Ru₃Ta (P6₃/mmc, hexagonal) by r²SCAN → magnetic moment 0.00 μ_B/atom
Lu7Ni2Te2 (Imm2) by r²SCAN (remark: the magnetic order is undecided) → magnetic moment 0.04 μ_B/atom
ScAgSe₂ (P3̄m1, trigonal) by r²SCAN+rVV10 → magnetic moment 0.00 μ_B/atom
Zn₃Ta₃N (Fd3̄m, cubic) by r²SCAN → magnetic moment 0.00 μ_B/atom
VAlY₂O₆ (P2₁/c, monoclinic) by r²SCAN (remark: the magnetic order is undecided) → magnetic moment 0.20 μ_B/atom
BiAu₃Sr₂ (Imm2, orthorhombic) by r²SCAN → magnetic moment 0.00 μ_B/atom
Zn₂CaSi₂ (I4/mmm, tetragonal) by r²SCAN+rVV10 → magnetic moment 0.00 μ_B/atom
PbCu2SiS4 (P3221) by PBEsol → magnetic moment 0.00 μ_B/atom
Ge₃TeS₂ (P3m1, trigonal) by vdW-DF3-opt2 → magnetic moment 0.00 μ_B/atom
ordered Sr₀.₈Ca₀.₂O (I4/m, tetragonal) by r²SCAN → magnetic moment 0.00 μ_B/atom
Cu15Al4Ge (P4/mmm) by r²SCAN → magnetic moment 0.00 μ_B/atom
TaInBa₂O₆ (Fm3̄m, cubic) by r²SCAN+rVV10 → magnetic moment 0.00 μ_B/atom
Nb₃B₂ (P4/mbm, tetragonal) by LDA → magnetic moment 0.00 μ_B/atom
Ca3TeO6 (R-3) by PBEsol → magnetic moment 0.00 μ_B/atom
HgAg₂GeTe₃S (Cm, monoclinic) by HSE06+D3 → magnetic moment 0.00 μ_B/atom
Tl₃Pd₂La₃ (P6̄2m, hexagonal) by r²SCAN+rVV10 → magnetic moment 0.00 μ_B/atom
L10 PtNi by r²SCAN → magnetic moment 0.65 μ_B/atom; vs measured: PtNi (disordered, Fm-3m): saturation moment per atom 0.25 μB (disordered, vibrating sample magnetometer)
Mg3Mn5O4(BO3)4 (P1) by r²SCAN+U (remark: the magnetic order is undecided) → magnetic moment 0.18 μ_B/atom
Y₃GeS₂ (P3̄m1, trigonal) by r²SCAN+rVV10 → magnetic moment 0.00 μ_B/atom
ThTe₂Br₂ (C2/m, monoclinic) by HSE06+D3 → magnetic moment 0.00 μ_B/atom
UFe2Si2 (I4/mmm) by r²SCAN → magnetic moment 0.43 μ_B/atom
Co₃MnZrSc (R3m, rhombohedral) by r²SCAN → magnetic moment 0.87 μ_B/atom
Mn₃W₂Si (P6₃/mmc, hexagonal) by r²SCAN → magnetic moment 0.00 μ_B/atom
orthorhombic-I ZrO₂ by r²SCAN → magnetic moment 0.00 μ_B/atom